CsP3Zr2 (P-3m1, trigonal) by r2SCAN+rVV10 → density ρ 4.75 g/cm^3, formation energy with respect to competing phases 94 meV atom⁻¹, cohesive energy of the solid 5.05 eV/atom, N(EF) 0.20 per eV per atom
BaRhGa (P4/nmm) by DFT (PBE) → density ρ 6.19 g/cm^3, formation energy with respect to competing phases -25 meV atom⁻¹, cohesive energy of the solid 3.99 eV/atom, N(EF) 0.31 per eV per atom
TlCaI3 (C2/m) by r2SCAN meta-GGA → density ρ 4.58 g/cm^3, formation energy with respect to competing phases 28 meV atom⁻¹, cohesive energy of the solid 2.98 eV/atom
AgCl6Cs2Tl (Fm-3m, cubic) by r2SCAN+rVV10 → density ρ 4.52 g/cm^3, formation energy with respect to competing phases -29 meV atom⁻¹, cohesive energy of the solid 3.05 eV/atom
HLaSe (P63/mmc, hexagonal) by r2SCAN+rVV10 → density ρ 6.19 g/cm^3, cohesive energy of the solid 4.87 eV/atom
Br2Ca2O2Zn (I4/mmm, tetragonal) by r2SCAN+rVV10 → density ρ 4.35 g/cm^3, formation energy with respect to competing phases 40 meV atom⁻¹, cohesive energy of the solid 4.48 eV/atom
BaZnBr4 (I41/a) by r2SCAN meta-GGA → density ρ 4.39 g/cm^3, formation energy with respect to competing phases 18 meV atom⁻¹, cohesive energy of the solid 3.25 eV/atom
Ba2Bi2Mg (Ibam, orthorhombic) by r2SCAN+rVV10 → density ρ 6.08 g/cm^3, formation energy with respect to competing phases -41 meV atom⁻¹, cohesive energy of the solid 3.30 eV/atom
Mo3Ti (Pm-3n, cubic) by r2SCAN meta-GGA → density ρ 8.78 g/cm^3, cohesive energy of the solid 5.38 eV/atom, N(EF) 0.877 per eV per atom
Mg3Pd2Pt (Cmmm, orthorhombic) by r2SCAN meta-GGA → density ρ 8.54 g/cm^3, formation energy with respect to competing phases 6 meV atom⁻¹, cohesive energy of the solid 3.95 eV/atom, N(EF) 0.28 per eV per atom
rock-salt GdP by r2SCAN meta-GGA → density ρ 6.60 g/cm^3, formation energy with respect to competing phases -377 meV atom⁻¹, cohesive energy of the solid 5.49 eV/atom, N(EF) 0.08 per eV per atom [measured: density 6.668 g/cm³ (X-ray)]
Br3CaK (Cmcm, orthorhombic) by r2SCAN meta-GGA → density ρ 3.28 g/cm^3, formation energy with respect to competing phases -11 meV atom⁻¹, cohesive energy of the solid 3.59 eV/atom
Al2Ca2GeO7 (P-421m, tetragonal) by r2SCAN meta-GGA → density ρ 3.44 g/cm^3, formation energy with respect to competing phases 39 meV atom⁻¹, cohesive energy of the solid 5.91 eV/atom
NaRa3SbO6 (C2/c) by r2SCAN meta-GGA → density ρ 7.38 g/cm^3, formation energy with respect to competing phases 149 meV atom⁻¹, cohesive energy of the solid 4.53 eV/atom
OSc3Zn (Pm-3m, cubic) by r2SCAN meta-GGA → density ρ 4.37 g/cm^3, cohesive energy of the solid 4.80 eV/atom, N(EF) 0.423 per eV per atom
BCuSSe (I212121, orthorhombic) by r2SCAN meta-GGA → density ρ 5.00 g/cm^3, formation energy with respect to competing phases 37 meV atom⁻¹, cohesive energy of the solid 4.20 eV/atom
HgO4S (Pmn21, orthorhombic) by r2SCAN meta-GGA → density ρ 6.39 g/cm^3, formation energy with respect to competing phases -65 meV atom⁻¹, cohesive energy of the solid 3.60 eV/atom [measured: density 6.47 g/cm³ (orthorhombic, 298 K)]
PdSi3Y (I4mm, tetragonal) by r2SCAN meta-GGA → density ρ 5.39 g/cm^3, formation energy with respect to competing phases 106 meV atom⁻¹, cohesive energy of the solid 5.05 eV/atom, N(EF) 0.30 per eV per atom
InNa5O4 (Pmmn, orthorhombic) by r2SCAN meta-GGA → density ρ 3.21 g/cm^3, formation energy with respect to competing phases 6 meV atom⁻¹, cohesive energy of the solid 3.48 eV/atom
S3Sn2Sr (P-3m1, trigonal) by r2SCAN meta-GGA → density ρ 4.50 g/cm^3, formation energy with respect to competing phases 107 meV atom⁻¹, cohesive energy of the solid 3.91 eV/atom
EuSb2Zn2 (P-3m1, trigonal) by r2SCAN+rVV10 → density ρ 6.75 g/cm^3, formation energy with respect to competing phases -14 meV atom⁻¹, cohesive energy of the solid 2.86 eV/atom, N(EF) 0.12 per eV per atom
BaNiO6Te (P312, trigonal) by r2SCAN+rVV10 → density ρ 5.47 g/cm^3, formation energy with respect to competing phases -40 meV atom⁻¹, cohesive energy of the solid 4.66 eV/atom
F10S9Sm8Sr2 (I-4m2, tetragonal) by r2SCAN meta-GGA → density ρ 5.85 g/cm^3, formation energy with respect to competing phases 62 meV atom⁻¹
Lu3S6Sb (R3, rhombohedral) by r2SCAN+rVV10 → density ρ 5.85 g/cm^3, formation energy with respect to competing phases 50 meV atom⁻¹, cohesive energy of the solid 5.28 eV/atom
CaH3Li (Pnma, orthorhombic) by r2SCAN meta-GGA → density ρ 1.61 g/cm^3, formation energy with respect to competing phases 18 meV atom⁻¹, cohesive energy of the solid 2.71 eV/atom
InK2NaO3 (Cmme, orthorhombic) by r2SCAN meta-GGA → density ρ 3.42 g/cm^3, formation energy with respect to competing phases 38 meV atom⁻¹, cohesive energy of the solid 3.53 eV/atom
CdSe2Tl2 (P-4m2, tetragonal) by r2SCAN+rVV10 → density ρ 7.86 g/cm^3, formation energy with respect to competing phases 48 meV atom⁻¹, cohesive energy of the solid 2.79 eV/atom
AgRhF4 (P21/c) by r2SCAN meta-GGA → density ρ 5.88 g/cm^3, formation energy with respect to competing phases 10 meV atom⁻¹, cohesive energy of the solid 3.58 eV/atom
Hf4Ni5Sn4 (P-43m, cubic) by r2SCAN meta-GGA → density ρ 10.73 g/cm^3, formation energy with respect to competing phases 61 meV atom⁻¹, cohesive energy of the solid 5.33 eV/atom, N(EF) 0.31 per eV per atom
Y2HgSe4 (P2/c) by r2SCAN+rVV10 → density ρ 5.61 g/cm^3, cohesive energy of the solid 4.50 eV/atom
Ba2Ca2SnSbF (Cmcm) by r2SCAN meta-GGA → density ρ 4.59 g/cm^3, cohesive energy of the solid 3.86 eV/atom
Ni9Sn2Te2 (I4mm, tetragonal) by r2SCAN meta-GGA → density ρ 9.12 g/cm^3, formation energy with respect to competing phases 27 meV atom⁻¹, cohesive energy of the solid 4.21 eV/atom, N(EF) 0.45 per eV per atom